DFT results

Crystal & Case & Functional & Remark & Adsorption energy (negative if bound) [eV] \\
\hline
O2/anatase-TiO2(001), clean surface & molecular adsorbate, areal density 0.78 nm⁻² & r²SCAN+rVV10 & not checked against measurements; the real surface's reconstruction is left out; the surface is metastable, as it has a lower form & -0.20 \\